crystal, symmetry, theory, magnetic moment [μ_B/atom]
Mn4InAlC2, P-6m2, r2SCAN meta-GGA, 1.2